Task: estimate the a calculation of effective masses (r2SCAN on HSE06's structure, without spin-orbit coupling) result for ZnCsBO₃ [P2₁3].
Answer: hole effective mass in the lightest direction 5.97 m₀, highest hole effective mass in any crystal direction 5.97 m₀, VB1–VB2 splitting at the VBM 0.12 eV, closest approach in energy of the next band to the lowest conduction band in the vicinity of the CBM 1.97 eV, minimum splitting between the top two valence bands near the VBM 0.00 eV and magnitude of the exchange splitting of the conduction band edge 0.00 eV

Task: estimate the r²SCAN result for SbAsO₄ [P2₁/m].
Answer: hole effective mass in the lightest direction 0.46 m₀, highest hole effective mass in any crystal direction 6.73 m₀, valence-band DOS effective mass 2.52 m₀, VB1–VB2 splitting at the VBM 0.00 eV, minimum splitting between the top two valence bands near the VBM 0.00 eV and abs(E_v↑ − E_v↓) 0.00 eV

Q: What does a calculation of effective masses (r2SCAN on HSE06's structure, without spin-orbit coupling) give for AuKS [Cmcm]?
A: The hole effective mass in the lightest direction is 0.51 m₀, the highest hole effective mass in any crystal direction is 5.42 m₀, the valence-band DOS effective mass is 1.56 m₀, the VB1–VB2 splitting at the VBM is 1.46 eV and the minimum splitting between the top two valence bands near the VBM is 1.31 eV.

Task: estimate the a calculation of effective masses (r2SCAN on HSE06's structure, without spin-orbit coupling) result for SnSrTeO₆ [P312].
Answer: hole effective mass in the lightest direction 4.90 m₀, highest hole effective mass in any crystal direction 8.36 m₀, VB1–VB2 splitting at the VBM 0.33 eV, closest approach in energy of the next band to the lowest conduction band in the vicinity of the CBM 3.07 eV and minimum splitting between the top two valence bands near the VBM 0.01 eV